Calculated properties

1. low-density a-InGaZnO4 model with ρ = 5.53 g·cm⁻³, O atom (bonded to 1 In and 2 Ga; 2.51 Å from the defect) at an O vacancy holding one H (charge +1; as H on metal; the missing O was bonded to 1 In, 2 Ga and 1 Zn; nearest metals Ga at 1.7 Å, In at 2.5 Å, Ga at 2.6 Å, Zn at 2.7 Å and Ga at 3.4 Å): HSE06 on r2SCAN geometries (remark: such values missed their lab check; a learned potential made the glass) ¹⁷O quadrupolar coupling constant C_Q 5.87 MHz